First-principles data

We ran HSE06 hybrid DFT on Sc-site Hf in ScZrRuIr in F-43m (1/8 substitution) and found that its density of states within about 0.4 eV of the Fermi level is 0.288 states/eV per atom. We ran GAM on Ge7Si2C3 in Cm and found that its density of states within about 0.4 eV of the Fermi level is 0.043 states/eV per atom. We ran r2SCAN+SOC on Ta3Nb13 in Amm2 and found that its density of states within about 0.4 eV of the Fermi level is 1.353 states/eV per atom. When F substituting for O (site 1 of 8) in HfNb2TiO8 in Pm (1 in 16) is calculated with r2SCAN meta-GGA, the density of states within about 0.4 eV of the Fermi level is 0.298 states/eV per atom. We ran HSE06 hybrid DFT on Zn substituting for Au in Sr2Au in I4/mcm (1 in 8) and found that its density of states within about 0.4 eV of the Fermi level is 0.655 states/eV per atom. We ran HSE12s on Lu substituting for La in SrLaAuIn in F-43m (1 in 8) and found that its density of states within about 0.4 eV of the Fermi level is 0.580 states/eV per atom. We ran DFT-LDA on Sn-site Sb in CoSn2 in I4/mcm (1/16 substitution) and found that its density of states within about 0.4 eV of the Fermi level is 0.564 states/eV per atom. When Y4BiTe3 in Cmmm is calculated with HSE06 hybrid DFT, the density of states within about 0.4 eV of the Fermi level is 0.451 states/eV per atom. We ran r2SCAN+D3(BJ) on In3Se4 in R-3m and found that its density of states within about 0.4 eV of the Fermi level is 0.172 states/eV per atom. When Ta4C5 in I4/m is calculated with DFT-LDA, the density of states within about 0.4 eV of the Fermi level is 0.363 states/eV per atom. We ran DFT-LDA on Zr2Nb2WC5 in Cm and found that its density of states within about 0.4 eV of the Fermi level is 0.313 states/eV per atom. We ran optB86b-vdW on neutral antisite Zr on the Bi sublattice in Zr6RuBi2 in P31m (supercell of 27 atoms) and found that its density of states within about 0.4 eV of the Fermi level is 1.021 states/eV per atom.